[DFT-r2SCAN] Sc0.25Y0.75B12 (space group Fm-3m), random solid solution: average Sc–B nearest-neighbor distance = 2.76 angstrom, average Y–B nearest-neighbor distance = 2.78 angstrom
[DFT-r2SCAN] CrxV1−xB (x = 0.5) (space group Cmcm), random solid solution: average Cr–B nearest-neighbor distance = 2.20 angstrom, average V–B nearest-neighbor distance = 2.22 angstrom
[r²SCAN+rVV10] Ca4BiSbO (space group I4/mmm), random alloy: average Ca–Bi nearest-neighbor distance = 3.31 angstrom, average Ca–Sb nearest-neighbor distance = 3.28 angstrom
[DFT-r2SCAN] (ScxIn1−x)2Si2O7 (x = 0.75) (space group C2/m), random solid solution: average Sc–O nearest-neighbor distance = 2.13 angstrom, average In–O nearest-neighbor distance = 2.17 angstrom